Computed values

PBE predicts that AlLaS3 in Pnma has a mean atomic volume of 20.9 A^3/atom.

rev-vdW-DF2 predicts that Ba3N2 in R-3m has a mean atomic volume of 28.7 A^3/atom.